First-principles data

Q: What does DFT-r2SCAN give for Sc9Hf2Zr in Immm?
A: The longest Hf–X distance (X = first-shell neighbor) is 3.257 Å.

Q: What does PET-MAD-S 1.6 (machine-learned potential) give for ZnCuNb in P-6m2?
A: The V/N is 14.4 Å³/atom.

Q: What does DFT-HSE06 give for BiKSeTe in R3m?
A: The theoretical smallest direct gap is 1.970 eV and the harmonic mean of the directional hole effective masses is 1.598 m_0.

Q: What does optB88-vdW give for Mg4Sr2Ba2SiGe3 in I4mm (remark: doubtful: it includes the strain energy of another functional's geometry)?
A: The ΔH_f is -0.56 eV per atom.